Calculated properties

* am-InGaZnO$_4$, Ga atom (bonded to 4 O at 1.80 to 1.90 Å), quenched, defect-free, sample ID 2: LAK on r²SCAN geometries (remark: such values missed their lab check; a learned potential made the glass) ⁷¹Ga quadrupole coupling constant (C_Q) 17.4 MHz
* amorphous Ga-Zn mixed oxide with a molar Ga-to-Zn ratio of 1:1, Ga atom (with a share of the trapped electrons; neighbours O at 1.83, 1.85 and 1.92 Å; nearest metal Zn at 2.51 Å; 1.6 Å from the defect) at an O vacancy holding one H (charge -1; as H on metal; the missing O was bonded to 2 Ga and 2 Zn; nearest metals Ga at 1.5 Å, Ga at 1.6 Å, Zn at 1.9 Å, Zn at 2.4 Å and Zn at 2.9 Å): r²SCAN (remark: such values missed their lab check; a learned potential made the glass; metals trap two of the electrons, and in HSE06 such forms are almost never as stable as charge +1) ⁷¹Ga quadrupole coupling constant (C_Q) 19.3 MHz, η (EFG) 0.45
* amorphous Ga2O3, Ga atom (bonded to 4 O; 2.42 Å from the defect) at interstitial H (charge -1; as a hydroxyl; nearest metals Ga at 2.4 Å, Ga at 2.7 Å, Ga at 2.8 Å, Ga at 2.9 Å and Ga at 3.1 Å): HSE06 on r²SCAN geometries (remark: such values missed their lab check; a learned potential made the glass; metals trap two of the electrons, and in HSE06 such forms are almost never as stable as charge +1) ⁷¹Ga quadrupole coupling constant (C_Q) -28.1 MHz
* amorphous multicomponent oxide with In, Ga and Zn cations in a mole ratio of 1:1:4, Ga atom (bonded to 5 O; 2.98 Å from the defect) at interstitial H (charge -1; as a hydroxyl; nearest metals Zn at 2.5 Å, In at 2.5 Å, Zn at 2.6 Å, Zn at 2.6 Å and In at 2.7 Å): HSE06 on r²SCAN geometries (remark: such values missed their lab check; a learned potential made the glass; it may ionize in a larger cell; metals trap two of the electrons, and in HSE06 such forms are almost never as stable as charge +1; includes a lasting rearrangement of the glass; the sign means little, as η is near 1) ⁷¹Ga quadrupole coupling constant (C_Q) -22.1 MHz
* amorphous multicomponent oxide with In, Ga and Zn cations in a mole ratio of 1:3:2, Ga atom (bonded to 4 O at 1.86 to 1.90 Å), quenched, defect-free, sample ID 2: r²SCAN (remark: such values missed their lab check; a learned potential made the glass) ⁷¹Ga quadrupole coupling constant (C_Q) -16.9 MHz, η (EFG) 0.67
* amorphous In-Ga-Zn oxide (In:Ga:Zn = 3:1:2), Ga atom (bonded to 4 O at 1.86 to 1.90 Å), defect-free, quenched sample 5: r²SCAN (remark: such values missed their lab check; a learned potential made the glass) ⁷¹Ga quadrupole coupling constant (C_Q) 20.8 MHz, η (EFG) 0.31
* amorphous multicomponent oxide with In, Ga and Zn cations in a mole ratio of 2:2:1, Ga atom (bonded to 4 O; 3.43 Å from the defect) at interstitial H (charge -1; as a hydroxyl; nearest metals Ga at 2.7 Å, In at 2.7 Å, In at 2.8 Å, In at 2.9 Å and In at 3.1 Å): LAK on r²SCAN geometries (remark: such values missed their lab check; a learned potential made the glass; metals trap two of the electrons, and in HSE06 such forms are almost never as stable as charge +1) ⁷¹Ga quadrupole coupling constant (C_Q) -14.1 MHz
* amorphous Ga-Zn mixed oxide with a molar Ga-to-Zn ratio of 5:1, Ga atom (bonded to 5 O; 2.08 Å from the defect) at an O vacancy holding one H (charge -1; as H on metal; the missing O was bonded to 2 Ga and 2 Zn; nearest metals Ga at 1.4 Å, Ga at 1.7 Å, Ga at 2.1 Å, Ga at 3.0 Å and Ga at 3.6 Å): r²SCAN (remark: such values missed their lab check; a learned potential made the glass; metals trap two of the electrons, and in HSE06 such forms are almost never as stable as charge +1) ⁷¹Ga quadrupole coupling constant (C_Q) -19.1 MHz, η (EFG) 0.62
* amorphous multicomponent oxide with In, Ga and Zn cations in a mole ratio of 1:1:2, Ga atom (bonded to 4 O; 3.74 Å from the defect) (the lower in coupling of 2 such) at an O vacancy holding one H (charge +1; as H on metal; the missing O was bonded to 1 In and 2 Zn; nearest metals Zn at 1.8 Å, Zn at 1.9 Å, In at 2.8 Å, Zn at 2.8 Å and Zn at 3.3 Å): LAK on r²SCAN geometries (remark: such values missed their lab check; a learned potential made the glass) ⁷¹Ga quadrupole coupling constant (C_Q) -13.7 MHz
* amorphous In-Ga mixed oxide with a molar In-to-Ga ratio of 1:5, Ga atom (bonded to 5 O; 3.59 Å from the defect) at interstitial H (charge +1; as a hydroxyl; nearest metals Ga at 2.3 Å, Ga at 2.6 Å, Ga at 2.6 Å, Ga at 2.7 Å and Ga at 2.9 Å): LAK on r²SCAN geometries (remark: such values missed their lab check; a learned potential made the glass) ⁷¹Ga quadrupole coupling constant (C_Q) 17.7 MHz
* amorphous In-Ga mixed oxide with a molar In-to-Ga ratio of 1:1, Ga atom (bonded to 5 O; 3.42 Å from the defect) at an O vacancy (charge +2; the missing O was bonded to 2 In and 1 Ga; nearest metals In at 2.2 Å, In at 2.4 Å, Ga at 2.8 Å, Ga at 3.1 Å and Ga at 3.4 Å): r²SCAN (remark: such values missed their lab check; a learned potential made the glass; includes a lasting rearrangement of the glass) ⁷¹Ga quadrupole coupling constant (C_Q) -18.3 MHz, η (EFG) 0.64
* amorphous In-Ga-Zn oxide (In:Ga:Zn = 5:1:6), Ga atom (bonded to 4 O at 1.85 to 1.89 Å), defect-free, quenched sample 3: LAK on r²SCAN geometries (remark: such values missed their lab check; a learned potential made the glass) ⁷¹Ga quadrupole coupling constant (C_Q) 22.5 MHz
* amorphous In-Ga mixed oxide with a molar In-to-Ga ratio of 1:2, Ga atom (bonded to 5 O; 3.83 Å from the defect) at an O vacancy holding one H (charge -1; as H on metal; the missing O was bonded to 4 In; nearest metals In at 2.0 Å, In at 2.1 Å, In at 2.2 Å, In at 2.8 Å and Ga at 3.3 Å): HSE06 on r²SCAN geometries (remark: such values missed their lab check; a learned potential made the glass; metals trap two of the electrons, and in HSE06 such forms are almost never as stable as charge +1; the sign means little, as η is near 1) ⁷¹Ga quadrupole coupling constant (C_Q) -9.1 MHz
* amorphous multicomponent oxide with In, Ga and Zn cations in a mole ratio of 1:2:1, Ga atom (bonded to 4 O; 3.24 Å from the defect) at an O vacancy (charge 0; the missing O was bonded to 1 In, 2 Ga and 1 Zn; nearest metals Ga at 1.6 Å, In at 1.6 Å, Zn at 1.9 Å, Ga at 3.2 Å and Ga at 3.2 Å): LAK on r²SCAN geometries (remark: such values missed their lab check; a learned potential made the glass; includes a lasting rearrangement of the glass) ⁷¹Ga quadrupole coupling constant (C_Q) 15.5 MHz
* amorphous multicomponent oxide with In, Ga and Zn cations in a mole ratio of 2:3:1, Ga atom (bonded to 6 O at 1.90 to 2.12 Å), quenched, defect-free, sample ID 2: r²SCAN with semicore states (remark: such values missed their lab check; a learned potential made the glass) ⁷¹Ga quadrupole coupling constant (C_Q) 10.7 MHz
* amorphous In-Ga mixed oxide with a molar In-to-Ga ratio of 3:1, Ga atom (bonded to 4 O at 1.81 to 1.89 Å) (the higher in coupling of 2 such), quenched, defect-free, sample ID 1: LAK on r²SCAN geometries (remark: such values missed their lab check; a learned potential made the glass) ⁷¹Ga quadrupole coupling constant (C_Q) 18.9 MHz